MgNbZnNi (F-43m)
functional: DFT (PBEsol)
mean atomic volume: 14.7 A^3/atom